Q: What does r2SCAN on HSE06 geometries give for substitutional germanium on the yttrium site paired with substitutional silicon on the yttrium site in cubic Y₂O₃ (charge +1, spin 1/2, on the Y site with 6 O at a mean 2.28 Å and the Y site with 6 O at a mean 2.28 Å, about C1 symmetry, nucleus: O with 1 Ge at 1.82 Å and 2 Y at 2.24 to 2.30 Å, 1.82 Å from the atom with the most spin) (remark: this charge is never the stable one; in a test radical the isotropic part was over 25% off the all-electron value)?
A: The isotropic ¹⁷O hyperfine coupling a is -47.9 MHz and the axial ¹⁷O hyperfine coupling b (A∥ = a + 2b) is -15.3 MHz.